Computed values

a-In-Ga-O (cation ratio In:Ga = 3:1), 108 O atoms, defect-free, quenched sample 6 / LAK on r²SCAN geometries (remark: such values missed their lab check; a learned potential made the glass) / mean abs(C_Q) of O-17 over all sites 3.20 MHz / mean absolute value of C_Q (e²qQ/h) for ¹⁷O at the 50 sites bound to 3 metal centres 4.42 MHz / mean absolute value of C_Q (e²qQ/h) for ¹⁷O at the 57 sites bound to 4 metal centres 2.12 MHz